Simulation summary

the thorium ruthenium boride ThRu3B2 (#191) was studied in r²SCAN+rVV10, where its ρ equals 11.50 g/cm3, its signed distance to the hull of all other phases (positive above) equals 12 meV/atom, its atomisation energy per atom equals 7.06 eV atom⁻¹ and its D(EF) equals 0.64 per eV per atom.

Within r²SCAN+rVV10, TaS2Cl2 (#12) is found to have a computed band-gap energy of 1.48 eV.

PbPo(BO3)2 (#148) was studied in r²SCAN+rVV10, where its m*_DOS,e equals 1.95 m0, its lightest principal electron mass equals 0.76 m0, its heaviest principal electron mass equals 1.41 m0, its CB to CB+1 separation ΔE at the CBM k-point equals 0.80 eV, its hole density-of-states effective mass equals 0.84 m0 and its hole effective mass in the lightest direction equals 0.60 m0.

Within r2SCAN, the magnesium rhodium arsenide MgRh6As4 (#187) is found to have a computed band-gap energy of 0.00 eV.

Within r2SCAN, intermetallic BaPdAl (#129) is found to have an enthalpy of formation of -0.62 eV atom⁻¹.

Within r2SCAN, the rubidium niobium oxide Rb8Nb2O9 (#2) is found to have a net magnetization of 0.00 μ_B/atom.

Within r2SCAN, TmS2 (P21/c) is found to have an enthalpy of formation of -1.95 eV atom⁻¹.

Within DD-r²SCANH with spin-orbit coupling, the cadmium iodide CdI (#12) is found to have a computed band-gap energy of 3.20 eV.

LiSiBO4 (#82) was studied in evGW0 from r²SCAN, where its evGW0 direct band gap equals 11.21 eV.

The (11-22) facet of SrTiTeO6 (#149) (against: Si) was studied in r²SCAN+rVV10, where its ionization potential (same functional as the slab calculation) equals 7.24 eV and its electron affinity calculated with the slab's functional equals 4.14 eV.

Na5C2H3Cl5 (#10) was studied in a learned potential, harmonic, on a structure that the potential relaxed and DFT didn't, where its lowest Γ-point optical phonon frequency from a machine-learned potential (negative if imaginary) equals 15 cm⁻¹, its MLIP highest zone-center phonon frequency without the non-analytical correction equals 3053 cm⁻¹, its MLIP-predicted frequency of the softest cell-doubling mode (negative for an unstable mode) equals 4 cm⁻¹, its most negative phonon frequency (MLIP, 0 if no imaginary modes) equals 0 cm⁻¹, its upper limit of the phonon spectrum predicted by an ML potential equals 3055 cm⁻¹ and its MLIP-predicted mean phonon wavenumber equals 553 cm⁻¹.

Within r2SCAN, intermetallic Gd5Ni3 (#193) is found to have a net magnetization of 4.83 μ_B/atom.